{"formula": "Bi1 Ga1 In3 Sn3", "sg": "Pmm2", "xc": "DFT (PBEsol)", "mean atomic volume [Å3/atom]": 26}
{"formula": "Ca1 Cd2 O4 Sn1", "sg": "Pmm2", "xc": "r2SCAN meta-GGA", "electron effective mass [m_e]": 0.52}
{"formula": "beta-diplatinum silicide", "case": "Ni replacing Pt (11-fold site), 16.7% Ni", "xc": "DFT (PBEsol)", "electronic DOS in a window of about ±0.4 eV centered on the Fermi energy [states/eV per atom]": 0.285}
{"formula": "Rb3K3Cd6As4P2", "sg": "C2/m", "xc": "DFT (PBEsol)", "calculated band gap [eV]": 0.0}
{"formula": "Mn3 Ti1", "sg": "P3m1", "case": "neutral antisite Mn on the Ti sublattice (next to 12 Mn and 4 Ti), 36-atom cell", "xc": "vdW-DF2", "electronic DOS in a window of about ±0.4 eV centered on the Fermi energy [states/eV per atom]": 1.377, "spin polarization around the Fermi energy [%]": -2.27, "M_tot per cell [μB]": 9.617, "maximum local spin moment [μB]": 2.315}
{"formula": "Nb2MoVS8", "sg": "Pmm2", "case": "neutral S vacancy (next to 1 Mo and 2 Nb), 24-atom cell, from the pure elements", "xc": "r²SCAN+D3(BJ)", "ΔE_f [eV]": 3.2}
{"formula": "I1 In1 Te1", "sg": "C2/m", "case": "neutral In vacancy, 36-atom cell", "xc": "vdW-DF-cx", "M_tot per cell [μB]": 1, "maximum local spin moment [μB]": 0.434}
{"formula": "Fe2 Ni3 Pt4", "sg": "C2/m", "xc": "DFT (PBEsol)", "electronic DOS in a window of about ±0.2 eV centered on the Fermi energy [states/eV per atom]": 1.074, "spin polarization around the Fermi energy [%]": -44.71, "Hill shear modulus [GPa]": 100.2, "VRH-averaged elastic modulus E [GPa]": 264.1, "maximum local spin moment [μB]": 3.006, "polycrystalline Poisson's ratio ν (Hill average)": 0.318}
{"formula": "Sr2AgAl", "sg": "P21/m", "xc": "PET-OMat-S (machine-learned potential)", "remark": "doubtful: it relaxed to a cell whose proportions differ from the given one's by over 8%; without LO-TO splitting", "ω_max(Γ) [1/cm]": 221}
{"formula": "Sr2TeH2", "sg": "I4/mmm", "case": "(100) surface, 8.2 Å film", "xc": "HSE06 hybrid DFT", "calculated band gap [eV]": 1.2}
{"formula": "Mn1 Pd10", "sg": "C2/m", "case": "(001) surface plane, 17.7 Å film", "xc": "DFT (PBEsol)", "mean nearest-neighbor separation [Å]": 2.675, "slab thickness between the outermost nuclei [Å]": 16.79, "shortest interatomic distance d_min [Å]": 2.556}
{"formula": "BaHOBr", "sg": "Pnma", "case": "(010) surface, 8.6 Å film", "xc": "HLE17", "conduction band minimum below the vacuum level [eV]": 2.1}
{"formula": "RbHS (rubidium hydrosulfide)", "sg": "P21/m", "case": "(010) surface plane, 10.1 Å film", "xc": "r²SCAN+D3(BJ)", "conduction band minimum below the vacuum level [eV]": 1.3}
{"formula": "Ag1 Nb1", "sg": "Pm-3m", "xc": "r2SCAN meta-GGA", "mean atomic volume [Å3/atom]": 18}
{"formula": "BaHfAs2", "sg": "C2/m", "xc": "HISS", "mean atomic volume [Å3/atom]": 27}
{"formula": "Au1 Pt2", "sg": "I4/mmm", "case": "(110) surface plane, 9.9 Å film", "xc": "optB88-vdW", "work function [eV]": 5.9}